Computed values

double hexagonal close-packed yttrium; r2SCAN; DOS at the Fermi level 1.33 per eV per atom